Calculated properties

Crystal & System & Functional & Instantaneous restoring force experienced by Ti at time 6.96 fs [eV/Å] & Instantaneous restoring force experienced by Ti at time 14.36 fs [eV/Å] & Instantaneous restoring force experienced by Ti at time 20.84 fs [eV/Å] & Instantaneous restoring force experienced by Ti at time 29.42 fs [eV/Å] & Instantaneous restoring force experienced by Ti at time 39.54 fs [eV/Å] & Instantaneous restoring force experienced by Ti at time 49.66 fs [eV/Å] \\
\hline
TiN(100) with each replaced N exchanged for 2 O, 8.4 per nm², starting from the bare surface & recoil ejection of Ti from the surface, kick along the outward normal to the Ti atom, which has 4 Ti-O bonds to the surface and lies 0.61 Å below the highest atom, 0.71 nm² cell at 0 K, one trajectory after a recoil of 15.6 eV & r2SCAN molecular dynamics & 4.34 & 2.73 & 4.38 & 5.43 & 4.30 & 2.87 \\